First-principles data

Within r2SCAN+rVV10, Ge(TeO3)2 (P21/c, no. 14) (remark: with most of the surface rearranged) is found to have an elongation of the equilibrium crystal habit of 1.17, a flatness of the equilibrium crystal shape of 1.13, a fraction of the Wulff shape covered by the predominant {hkl} family of 51 %, a mean specific surface energy of the Wulff polyhedron of 0.784 J/m2, a 5 nm particle formation energy of -1.277 eV atom⁻¹ and a sphericity Ψ of the equilibrium particle shape of 0.90.
V2C (P-3m1) was studied in r²SCAN, where its crystallographic density D_x equals 5.86 g/cm³, its ΔE vs. competing phases equals 12 meV per atom, its atomisation energy per atom equals 6.21 eV atom⁻¹ and its N(E_F) equals 0.35 per eV per atom. Experimentally, it has a density of 5.75 g/cm³ (Mo2C type, x-ray).
Within r²SCAN, URuGa (P-62m, no. 189) is found to have a computed electronic band gap of 0.00 eV. Experimentally, URuGa (P-62m) has a band gap of 0 eV (ZrNiAl type, a metal, no gap).
Within DD-r2SCANH with spin-orbit coupling, ordered Mg0.8Cd0.2Te (P3m1, no. 156) is found to have a computed electronic band gap of 2.82 eV.
Within HSE06, Ca3GeSi2O9 (P-1, no. 2) is found to have a computed E_g^dir of 6.41 eV, a crystallographic density D_x of 3.17 g/cm³ and a ΔE vs. competing phases of 6 meV per atom.
Within r²SCAN, Mg4NiSn (Immm, no. 71) is found to have an average volume per atom of 20.3 Å³ per atom.
Within r2SCAN+rVV10, GaSn2Bi (R3m) is found to have a magnetic moment per atom of 0.00 μB/atom.
Within r²SCAN, Pd48GaP15 (Cm, no. 8) is found to have a crystallographic density D_x of 9.97 g/cm³, a ΔE vs. competing phases of 2 meV per atom, an atomisation energy per atom of 4.42 eV atom⁻¹ and a N(E_F) of 0.32 per eV per atom.
Sc3SnO (P4/mbm, no. 127) was studied in r²SCAN, where its magnetic moment per atom equals 0.00 μB/atom.
Within vdW-DF3-opt2, Ti3Te2 (I4/mmm, no. 139) is found to have a formation energy from the elements of -0.55 eV atom⁻¹.
an Y7AlCr8Te8O48(10-1-2) slab (P-1, no. 2) was studied in r2SCAN+U (remark: may be polar), where its surface energy per unit area equals 1.26 J/m2.
ZnGeTeO6 (P42nm, no. 102) was studied in r²SCAN, where its clamped-ion permittivity ε_∞ computed with the r2SCAN functional equals 4.31.